DFT results

formula, space group, system, method, result
hafnium tantalum nitride HfTaN, "P4/nmm, No. 129", "wavelength: 555, thickness: 200", "PBEsol, from the optical spectrum", free-carrier plasma energy 5.32 eV
Er6C3Te2, "P-3m1, No. 164", -, DFT-r2SCAN, "line resistivity at 8 nm linewidth and 300 K (square cross-section, r2SCAN) 106.7 micro-ohm cm"
AlGeTe, "R-3m, No. 166", -, DFT-HSE06, theoretical energy band gap 1.30 eV
Ca2SnO4, Pbam, -, ensemble Monte Carlo (on r2SCAN's valleys corrected by HSE06), mean electron velocity over the first 50 nm of travel (E = 300 kV/cm) 1.56 10⁷ cm/s; drift velocity of electrons in an electric field of 300 kV/cm 1.61 10⁷ cm/s